When Sc$_{2}$Se$_{2}$S (Immm) is calculated with r²SCAN shifted to the HSE06 gap, the refractive index n along [100] at λ = 589 nm is 3.30, the refractive index at 589 nm for light polarized along b is 3.20 and the refractive index along the c axis at 589 nm is 3.19.

We ran r²SCAN shifted to the HSE06 gap on LaNbO$_{3}$(TeO$_{3}$) (P$\bar{1}$) and found that its 589 nm index of refraction with vibration direction nearly normal to (001) is 2.11, its index of refraction at 11° to the a-axis for a wavelength of 589 nm is 2.13 and its index of refraction at 12° to the b-axis for a wavelength of 589 nm is 2.18.

We ran r²SCAN+U shifted to the HSE06 gap on AcWO4 (C2/c) and found that its index of refraction at 57° to the a-axis for a wavelength of 589 nm is 2.20, its refractive index at 589 nm for light polarized along b is 2.21 and its principal index of refraction at λ = 589 nm with vibration direction 19° from c is 2.26.

We ran r²SCAN+rVV10 shifted to the HSE06 gap on C$_{17}$H$_{15}$ClO$_{2}$S (P$\bar{1}$) and found that its index of refraction at 43° to the a-axis for a wavelength of 589 nm is 1.78, its index of refraction at 38° to the b-axis for a wavelength of 589 nm is 1.79 and its index of refraction at 47° to the a-axis for a wavelength of 589 nm is 1.97.

When C$_{16}$H$_{12}$Br$_{2}$CuN$_{8}$ (P$\bar{1}$) is calculated with r²SCAN+rVV10 shifted to the HSE06 gap, the index of refraction at 9° to the a-axis for a wavelength of 589 nm is 1.70, the 589 nm index of refraction with vibration direction nearly normal to (001) is 1.92 and the index of refraction at 15° to the b-axis for a wavelength of 589 nm is 2.03.

We ran r²SCAN+rVV10 shifted to the HSE06 gap on C$_{2}$H$_{9}$N$_{4}$O$_{5}$P (P$\bar{1}$) and found that its principal index of refraction at λ = 589 nm with vibration direction 47° from c is 1.46, its index of refraction at 27° to the a-axis for a wavelength of 589 nm is 1.64 and its index of refraction at 26° to the b-axis for a wavelength of 589 nm is 1.66.

We ran r²SCAN+rVV10 shifted to the HSE06 gap on Ga$_{2}$Te$_{5}$ (I4/m) and found that its n$_{⊥c}$ (λ = 589 nm) is 5.76 and its refractive index along the c axis at 589 nm is 3.77.

When Cs$_{2}$LiVO$_{4}$ (Cmc2$_{1}$) is calculated with r²SCAN shifted to the HSE06 gap, the refractive index n along [100] at λ = 589 nm is 1.81, the refractive index at 589 nm for light polarized along b is 1.80 and the refractive index along the c axis at 589 nm is 1.82.

We ran r²SCAN shifted to the HSE06 gap on Lu$_{3}$TaO$_{7}$ (C222$_{1}$) and found that its refractive index n along [100] at λ = 589 nm is 2.07, its refractive index at 589 nm for light polarized along b is 2.07 and its refractive index along the c axis at 589 nm is 2.01.

When Na2Ca3PaSe6 (C2/m) is calculated with r²SCAN+rVV10 shifted to the HSE06 gap, the refractive index at 589 nm for light polarized along b is 2.29, the refractive index n for 589 nm light polarised nearly normal to the b–c plane is 2.30 and the principal index of refraction at λ = 589 nm with vibration direction 8° from c is 2.34.

We ran r²SCAN+rVV10 shifted to the HSE06 gap on Cd(OH)Cl (P63mc) and found that its n$_{⊥c}$ (λ = 589 nm) is 1.87 and its refractive index along the c axis at 589 nm is 1.85.

We ran r²SCAN+rVV10 shifted to the HSE06 gap on C6H6AgN3O4 (P2_1/c) and found that its refractive index at 589 nm for light polarized along b is 1.63, its principal index of refraction at λ = 589 nm with vibration direction 14° from c is 1.73 and its index of refraction at 18° to the a-axis for a wavelength of 589 nm is 1.81.

We ran r²SCAN shifted to the HSE06 gap on CsMg$_{2}$Zn$_{2}$P$_{3}$ (P$\bar{4}$m2) and found that its n$_{⊥c}$ (λ = 589 nm) is 3.06 and its refractive index along the c axis at 589 nm is 2.95.

When KLi2SbI6 (R-3) is calculated with r²SCAN+rVV10 shifted to the HSE06 gap, the n$_{⊥c}$ (λ = 589 nm) is 2.42 and the refractive index along the c axis at 589 nm is 2.30.

We ran r²SCAN shifted to the HSE06 gap on PbCuTe$_{2}$O$_{7}$ (Pbcm) and found that its refractive index n along [100] at λ = 589 nm is 2.20, its refractive index at 589 nm for light polarized along b is 2.04 and its refractive index along the c axis at 589 nm is 2.23.

We ran r²SCAN shifted to the HSE06 gap on CuTh2(PO4)3 (C2/c) and found that its principal index of refraction at λ = 589 nm with vibration direction 11° from c is 1.75, its refractive index at 589 nm for light polarized along b is 1.76 and its index of refraction at 31° to the a-axis for a wavelength of 589 nm is 1.77.

We ran r²SCAN+U shifted to the HSE06 gap on GdCrIrO$_{6}$ (P$\bar{3}$1c) and found that its n$_{⊥c}$ (λ = 589 nm) is 2.00 and its refractive index along the c axis at 589 nm is 1.78.

When Li2PaBr6 (P-31c) is calculated with r²SCAN+rVV10 shifted to the HSE06 gap, the n$_{⊥c}$ (λ = 589 nm) is 1.86 and the refractive index along the c axis at 589 nm is 1.82.

When C$_{7}$H$_{6}$Cl$_{2}$N$_{2}$O (P2$_{1}$/c) is calculated with r²SCAN+rVV10 shifted to the HSE06 gap, the 589 nm index of refraction with vibration direction nearly normal to (001) is 1.67, the refractive index at 589 nm for light polarized along b is 1.86 and the index of refraction at 4° to the a-axis for a wavelength of 589 nm is 1.90.

When LaHSe (P6$_{3}$/mmc) is calculated with r²SCAN shifted to the HSE06 gap, the n$_{⊥c}$ (λ = 589 nm) is 2.81 and the refractive index along the c axis at 589 nm is 2.79.

We ran r²SCAN+rVV10 shifted to the HSE06 gap on K$_{2}$Mg$_{2}$SbP (P4mm) and found that its n$_{⊥c}$ (λ = 589 nm) is 2.94 and its refractive index along the c axis at 589 nm is 2.88.

We ran r²SCAN shifted to the HSE06 gap on Sr$_{4}$HgSn$_{2}$ (R$\bar{3}$m) and found that its n$_{⊥c}$ (λ = 589 nm) is 3.30 and its refractive index along the c axis at 589 nm is 3.43.

When CsLaSnSe3 (P21/m) is calculated with r²SCAN+rVV10 shifted to the HSE06 gap, the refractive index n for 589 nm light polarised nearly normal to the b–c plane is 2.43, the principal index of refraction at λ = 589 nm with vibration direction 8° from c is 2.51 and the refractive index at 589 nm for light polarized along b is 3.72.

We ran r²SCAN+U shifted to the HSE06 gap on MgV$_{5}$O$_{12}$ (P1) and found that its index of refraction at 47° to the b-axis for a wavelength of 589 nm is 2.77, its index of refraction at 29° to the a-axis for a wavelength of 589 nm is 2.96 and its principal index of refraction at λ = 589 nm with vibration direction 30° from c is 3.02.

We ran r²SCAN+rVV10 shifted to the HSE06 gap on C$_{18}$H$_{10}$Cl$_{2}$N$_{2}$O (P$\bar{1}$) and found that its index of refraction at 38° to the b-axis for a wavelength of 589 nm is 1.70, its principal index of refraction at λ = 589 nm with vibration direction 25° from c is 1.94 and its index of refraction at 33° to the a-axis for a wavelength of 589 nm is 1.94.

We ran r²SCAN shifted to the HSE06 gap on RbLa2Ti2TaO10 (P4mm) and found that its n$_{⊥c}$ (λ = 589 nm) is 2.07 and its refractive index along the c axis at 589 nm is 2.13.

When ScIn$_{2}$CrO$_{6}$ (R3) is calculated with r²SCAN+U shifted to the HSE06 gap, the n$_{⊥c}$ (λ = 589 nm) is 2.11 and the refractive index along the c axis at 589 nm is 2.07.

When CsBaPaO4 (I4mm) is calculated with r²SCAN shifted to the HSE06 gap with spin–orbit coupling, the n$_{⊥c}$ (λ = 589 nm) is 1.89 and the refractive index along the c axis at 589 nm is 1.97.

We ran r²SCAN shifted to the HSE06 gap on NaIrTl2H6 (P-3m1) and found that its n$_{⊥c}$ (λ = 589 nm) is 2.49 and its refractive index along the c axis at 589 nm is 2.32.

We ran r²SCAN shifted to the HSE06 gap on Ca$_{3}$BN$_{3}$ (P6$_{3}$/m) and found that its n$_{⊥c}$ (λ = 589 nm) is 2.60 and its refractive index along the c axis at 589 nm is 2.10.

We ran r²SCAN+rVV10 shifted to the HSE06 gap on AcZnGeI (R$\bar{3}$m) and found that its n$_{⊥c}$ (λ = 589 nm) is 4.30 and its refractive index along the c axis at 589 nm is 4.69.

We ran r²SCAN+rVV10 shifted to the HSE06 gap on C$_{17}$H$_{15}$N$_{3}$OS (P$\bar{1}$) and found that its index of refraction at 24° to the a-axis for a wavelength of 589 nm is 1.60, its index of refraction at 30° to the b-axis for a wavelength of 589 nm is 2.01 and its principal index of refraction at λ = 589 nm with vibration direction 31° from c is 2.49.